DFT results

[DFT (PBE)] rock-salt cadmium(II) oxide, (001) facet, film 7.1 angstroms in thickness: DOS within ~0.2 eV of EF = 0.061 states/eV per atom